Compound, Symmetry, Theory, Result
C12H12N4O8P2Zn2, P21/c, HSE, calculated minimum direct band gap 4.63 eV; calculated SOC-corrected band gap 4.63 eV
Ba1 La1 Nb1 O6 Sr1, #16, r2SCAN shifted to the HSE06 gap, index of refraction along a at a wavelength of 589 nm 2.09; refractive index for 589 nm light polarised parallel to the b-axis 2.09; refractive index along the c axis at 589 nm 2.08
Ba2 Ca1 O6 U1, #14, r²SCAN, U–O nearest-neighbor distance 2.08 angstrom; Ca–O nearest-neighbor distance 2.33 angstrom; Ba–O nearest-neighbor distance 2.69 angstrom
Br4 Cs2 Cu1 Tl1, #63, r2SCAN+rVV10, average volume of cesium atoms by Bader partitioning 39.5 Å³; average volume of thallium atoms by Bader partitioning 34.6 Å³; average volume of copper atoms by Bader partitioning 15.2 Å³; average volume of bromine atoms by Bader partitioning 41.1 Å³
La2 N1 Sn1 Y1, #123, r2SCAN+rVV10, mean imaginary dielectric constant ε₂ due to interband transitions at wavelengths of 800 to 2500 nm 19
CaBO2(OH), P21, r²SCAN, electron band mass 0.55 m_e
Co1 La4 Ni3, #25, r²SCAN, volume per atom 22.7 Å^3/atom
Br3 Nb1 Te1, #13, r2SCAN+rVV10, electron band mass 1.70 m_e